r2SCAN gives InGaSe2 [P4/mmm] (remark: doubtful) an energy relative to the composition-weighted average of InSe and GaSe in their Fm-3m forms of 12.79 meV atom⁻¹.